Simulation summary

vdW-DF-C09 gives GeSi2N4 [P21/m] (at 5 GPa) an effective mass of electrons of 0.48 m_e.

PBE predicts that the yttrium aluminum indium nitride YAlIn₂N₄ [Pmm2] (remark: doubtful: the gap is so narrow that the bands may be inverted) has an effective mass of electrons of 0.09 m_e.

PBE gives GeSiO₄ [Cmmm] (+0.8% axial strain in the [100] direction) an effective mass of electrons of 0.34 m_e.

PBEsol predicts that the magnesium cadmium gallium oxide MgCdGa₄O₈ [F4̄3m] has an effective mass of electrons of 0.24 m_e.

revPBE predicts that ScB₂N₃ [Amm2] has an effective mass of electrons of 1.01 m_e.

PBEsol predicts that InAl2As2P [P3m1] (remark: doubtful) has an effective mass of electrons of 0.10 m_e.

r2SCAN predicts that ScInN2 [R-3m] has an effective mass of electrons of 0.47 m_e.

PBEsol gives Li2TaNbO6 [R3] (+3% shear strain between [1-100] and [11-20]) an effective mass of electrons of 0.97 m_e.